crystal	symmetry	case	theory	remark	result
HfZr3Co4Pt4In4	P-43m	-	PBEsol+SOC	-	density of states within about 0.4 eV of the Fermi energy 0.680 states/eV per atom; largest on-site spin moment 1.239 Bohr magnetons; maximum magnitude of the site-projected orbital moment 0.065 Bohr magnetons
calcium scandium oxide Ca₃Sc₂O₇	I4/mmm	on the lattice of Ba3Sc2O7	LAK	doubtful: the average over energy may be far from the value at the Fermi level itself, and can even change the other way	density of states within about 0.4 eV of the Fermi energy 0.957 states/eV per atom
Hf3SnSe7Te	P3m1	+1.6% biaxial strain in the (0001) plane	SG4	doubtful: the average over energy may be far from the value at the Fermi level itself, and can even change the other way	density of states within about 0.4 eV of the Fermi energy 0.163 states/eV per atom
W₄ReMo₃Sn₄ intermetallic	Amm2	-0.75% biaxial strain in the (100) plane	HSE06	-	density of states within about 0.4 eV of the Fermi energy 0.307 states/eV per atom; E(ε) − E(0) 2.423 meV/atom; half-trace of the in-plane stress tensor (compression negative) -2.953 GPa
MnSn₄ intermetallic	Fmmm	-	PBEsol	-	density of states within about 0.4 eV of the Fermi energy 0.589 states/eV per atom; largest on-site spin moment 2.491 Bohr magnetons
Ba₄Rh₂AgAuN₂	P4/mmm	P4/mmm order with 100% unlike pairs	r²SCAN+SOC	-	density of states within about 0.4 eV of the Fermi energy 0.407 states/eV per atom
La2Pt8NiPd	P6/mmm	-	r2SCAN	-	density of states within about 0.4 eV of the Fermi energy 0.682 states/eV per atom
zirconium cobalt silicide ZrCoSi	Pnma	+2.4% biaxial strain in the (010) plane, other dimensions held	HSE06	-	density of states within about 0.4 eV of the Fermi energy 0.471 states/eV per atom; E(ε) − E(0) 20.76 meV/atom; half-trace of the in-plane stress tensor (compression negative) 9.003 GPa
FeRuZn₆ intermetallic	Cmcm	+0.75% shear strain between [010] and [001]	r2SCAN	-	density of states within about 0.4 eV of the Fermi energy 0.275 states/eV per atom; largest on-site spin moment 2.485 Bohr magnetons; E(ε) − E(0) 0.204 meV/atom; shear stress τ 0.652 GPa
ordered Ru₃Al₂Si₀.₅Ge₀.₅	C2/m	+1% uniaxial strain along [100]	LDA	-	density of states within about 0.4 eV of the Fermi energy 0.576 states/eV per atom
magnesium nickel platinum sulfide Mg₄NiPtS₈	C2/m	-	HSE06	doubtful: the average over energy may be far from the value at the Fermi level itself, and can even change the other way	density of states within about 0.4 eV of the Fermi energy 0.152 states/eV per atom
ordered Hf₀.₅Zr₀.₅TiCN	C2/m	-	PBEsol	-	density of states within about 0.4 eV of the Fermi energy 0.322 states/eV per atom
Sc8AsPS4	Amm2	-	vdW-DF-C09	-	density of states within about 0.4 eV of the Fermi energy 0.601 states/eV per atom
Ti₆Fe₅Al intermetallic	Immm	at 12 GPa	rSCAN	-	density of states within about 0.4 eV of the Fermi energy 0.667 states/eV per atom
Sc₄CSeS₂	Cccm	-	r2SCAN	-	density of states within about 0.4 eV of the Fermi energy 0.363 states/eV per atom; relative energy vs. I4/mmm ordering 11.37 meV/atom
Ir2CoPdSi2	P3m1	-3% biaxial strain in the (0001) plane, other dimensions held	optB88-vdW	-	density of states within about 0.4 eV of the Fermi energy 0.612 states/eV per atom; spin polarization near EF -22.01 %; largest on-site spin moment 0.902 Bohr magnetons
Mg₂Pt₉Pd intermetallic	P4/mmm	-	r2SCAN	-	density of states within about 0.4 eV of the Fermi energy 0.818 states/eV per atom; Voigt–Reuss–Hill shear modulus 82.51 GPa; VRH Young's modulus 220.2 GPa; elastic constant C11 297.1 GPa; elastic constant C12 184.3 GPa; elastic constant C13 182.0 GPa
Y₉ZnGa₂ intermetallic	Cmmm	-	WC	-	density of states within about 0.4 eV of the Fermi energy 1.173 states/eV per atom
Cu₃AsS₃Se	Ama2	-	r2SCAN	-	density of states within about 0.4 eV of the Fermi energy 0.220 states/eV per atom; relative energy vs. Cm ordering 3.297 meV/atom
Ti10TaNb	C2/m	-	HSE06	-	density of states within about 0.4 eV of the Fermi energy 1.043 states/eV per atom
BAlPSb	P-4m2	-	TASK	-	density of states within about 0.4 eV of the Fermi energy 0.091 states/eV per atom
C₂₀H₂₀F₆O₄PS₁₂	P-1	-1.5% uniaxial strain along [010]	vdW-DF-cx	-	density of states within about 0.4 eV of the Fermi energy 0.068 states/eV per atom
In₈O₈Te₃S	P4/mmm	on the lattice of Bi8O8Te3S	SG4	-	density of states within about 0.4 eV of the Fermi energy 0.262 states/eV per atom
zirconium vanadium carbide Zr₅VC₆	C2/m	-2.25% biaxial strain in the (001) plane	PBEsol	-	density of states within about 0.4 eV of the Fermi energy 0.276 states/eV per atom; E(ε) − E(0) 21.20 meV/atom; half-trace of the in-plane stress tensor (compression negative) -12.38 GPa
CoPt₄Cu₃ intermetallic	I4/mmm	-	r2SCAN	-	density of states within about 0.4 eV of the Fermi energy 0.677 states/eV per atom; Voigt–Reuss–Hill shear modulus 72.72 GPa; VRH Young's modulus 196.2 GPa; largest on-site spin moment 2.369 Bohr magnetons; VRH Poisson's ratio 0.349; vL (polycrystal) 4.448 km/s
tantalum titanium silicide TaTiSi₄	P2/c	+1.5% biaxial strain in the (100) plane	PBEsol	-	density of states within about 0.4 eV of the Fermi energy 0.302 states/eV per atom; E(ε) − E(0) 7.246 meV/atom; half-trace of the in-plane stress tensor (compression negative) 5.333 GPa
SrCr4Se8	R-3m	no spin	r2SCAN	-	density of states within about 0.4 eV of the Fermi energy 1.437 states/eV per atom; energy relative to the FM-initialized state 1667 meV per Cr atom
tantalum palladium silicide Ta₃PdSi₃	C2/m	on the lattice of Zr3PdSi3	WC	doubtful: the average over energy may be far from the value at the Fermi level itself, and can even change the other way	density of states within about 0.4 eV of the Fermi energy 0.506 states/eV per atom
Pd12In3Sn	P4/mmm	-	r2SCAN	-	density of states within about 0.4 eV of the Fermi energy 0.676 states/eV per atom
tantalum chromium carbide Ta₄Cr₃C₇	R3	spins 120° order	AM05	-	density of states within about 0.4 eV of the Fermi energy 0.458 states/eV per atom; largest on-site spin moment 0.002 Bohr magnetons
UPdBi₂ intermetallic	P4/nmm	-	HSE06	-	density of states within about 0.4 eV of the Fermi energy 0.448 states/eV per atom; largest on-site spin moment 2.527 Bohr magnetons
Ti₃Ru₄Ni₂Al₃ intermetallic	P3m1	-	WC	-	density of states within about 0.4 eV of the Fermi energy 0.524 states/eV per atom